Calculated properties

* an N dangling bond (backed by three Ga) near the interface of Al2O3 on GaN(0001), 1.1 Å into the GaN from interface 2, the N face, (000-1), of GaN against Al2O3, total charge +1, reaction: among the atoms of N-H + H on an anion, a step that breaks N-H and O-H and forms N-H, Al-O and O-H: r2SCAN + transition-state theory with a kT/h prefactor (remark: one path at one site in one model; a more direct path may be much lower; not checked against measurements) log10 of the backward rate constant in s⁻¹, including ZPE correction, at 125 °C -7.3, log10 of the backward rate constant in s⁻¹, including ZPE correction, at 400 °C 1.2
* gaseous ScCl2(SMe), name: dichloro(methanethiolato)scandium: PBE0-D3(BJ)//ωB97X-D3(BJ) (remark: not checked against measurements) IE_v 9.44 eV, AIE 8.81 eV, VEA 1.34 eV, adiabatic electron affinity (EA_a) 1.57 eV, vertical photodetachment energy of the anion 1.82 eV
* the reaction CH3CCH3* → CH3CCH2* + H* on Si-terminated NiSi2(111): RPBE//rev-vdW-DF2 (remark: not checked against measurements) ΔE_r (each adsorbed species calculated separately) -0.41 eV
* Ru monomer on W(110): transition-state theory on PBEsol with r2SCAN+rVV10's prefactor (remark: the same calculation in r2SCAN+rVV10 missed its lab check on barriers) k_hop per path along the easiest direction (T = 25 °C) 0.0028 s⁻¹, k_hop per path along the easiest direction (T = 100 °C) 2.6 s⁻¹, k_hop per path along the easiest direction (T = 250 °C) 6500 s⁻¹, k_hop per path along the easiest direction (T = 400 °C) 490000 s⁻¹
* isolated neutral N–Ag diatomic system, lowest electronic state found, classical scattering by the repulsive part of the potential, by centre-of-mass energy: scalar-relativistic MP2 (remark: not checked against measurements) transport cross-section σ_tr at E = 100 eV 2.59 Å², transport cross-section σ_tr at E = 300 eV 1.55 Å², transport cross-section σ_tr at E = 1000 eV 0.785 Å², transport cross-section σ_tr at E = 3000 eV 0.351 Å²
* polar orthorhombic (Pca21) ZrO2 with N on 3.12% of the anion sites and H on 3.12% of the anion sites, stress-free, Zr32O60N2H2 cell, single domain, axis 1 the long one and 3 along the polarization as counted from fluorite: LDA (remark: not checked against measurements) d33 -2.4 pm/V, d31 -0.5 pm/V, d32 -3.0 pm/V, d15 -1.5 pm/V, d24 8.7 pm/V, d33,f with in-plane substrate clamping, along c -3.58 pm/V
* interstitial O in amorphous In-Ga-Zn oxide (In:Ga:Zn = 1:4:1), at a site where it rests at charge 0 as a peroxide ion, with O bonded to Ga at 1.92 Å, Ga at 1.95 Å, and O bonded to Ga at 2.03 Å, Zn at 2.06 Å, Fermi level at the conduction band minimum, against ½O2: HISS (remark: a learned potential made the glass; not checked against measurements, and a related check on crystals missed; a single hole may be bound too weakly; one site in one model) charged-state formation energy (q = -1) -0.38 eV
* bare amorphous HfO2, etch step CH2F2(g) → CH2F (on 1 Hf and 1 O) + F (on 1 Hf) (CH2F2 breaking its C-F bond), 1.19 nm² cell: transition-state theory on RPBE//r2SCAN+rVV10 (remark: not checked against measurements; one patch of a glass that a learned potential made) log10 of the reaction rate per free site (s⁻¹) from the gas at 1 Torr and 250 °C -5.3, log10 of the reaction rate per free site (s⁻¹) from the gas at 1 Torr and 600 °C -2.4, log10 of the first-order rate constant in s⁻¹ for reaction of the adsorbed reactant at 25 °C -2.4, log10 of the first-order rate constant in s⁻¹ for reaction of the adsorbed reactant at 250 °C 3.8
* Al(C2H5)3 adsorbed on Al-terminated θ-CuAl2(001) precovered with 15.7 Al per nm², 1.46 nm² cell: rev-vdW-DF2 (remark: this method missed its lab check on clean surfaces) ΔE_ads (negative for stable adsorption) -1.17 eV, shift in adsorption energy vs. the clean surface (positive if weaker) 0.06 eV
* the aqueous reaction H2O2 + Ge(OH)3(SiH3) → H2O + Ge(OH)3(OSiH3), undissociated molecules at 1 mol/L in pure water, no explicit solvent: LC-ωPBE-D3(BJ)/SMD//B3LYP-D4 (remark: checked against only a few measurements) Gibbs free energy change for the reaction at 25 °C -441.3 kJ/mol
* amorphous In-Ga-Zn-O (In:Ga:Zn = 1:1:4), Ga atom (bonded to 4 O; 3.14 Å from the defect) at an O vacancy holding one H (charge -1; as H on metal; the missing O was bonded to 2 Ga and 1 Zn; nearest metals Ga at 1.8 Å, Zn at 1.9 Å, Ga at 2.7 Å, Ga at 3.1 Å and Ga at 3.4 Å): r2SCAN (remark: such values missed their lab check; a learned potential made the glass; it may ionize in a larger cell; metals trap two of the electrons, and in HSE06 such forms are almost never as stable as charge +1) quadrupole interaction constant C_Q of the ⁷¹Ga nucleus -9.2 MHz, quadrupole asymmetry parameter η 0.78
* electron-induced dipolar dissociation of gaseous Ir(OAc)2 into Ir(OAc)⁺ and OAc⁻: B2GP-PLYP-D3(BJ)//ωB97X-D3(BJ) (remark: not checked against measurements) thermodynamic threshold (T = 0 K) 9.57 eV